Simulation summary

At the r²SCAN+rVV10 with HSE06 band edges level, an orthorhombic Mo2C (010) contact to β-Li3Sb (111) (remark: this method failed a lab check: a barrier's change between two metals on one substrate) shows a Schottky barrier to the conduction band of 0.68 eV and a Schottky barrier to the valence band of 0.35 eV.
At the r2SCAN level, Pd4Au (Immm) shows a magnon stiffness of 760 meV Å² and an exchange stiffness coefficient of 5.3 pJ/m.